Q: What does r2SCAN give for an O atom (bonded to 2 In and 1 Ga at 1.82 to 2.15 Å) in amorphous InGaZnO4 (defect-free, quenched sample 4) (remark: such values missed their lab check; a learned potential made the glass)?
A: The ¹⁷O quadrupolar coupling constant C_Q is 5.00 MHz and the quadrupole asymmetry parameter η is 0.10.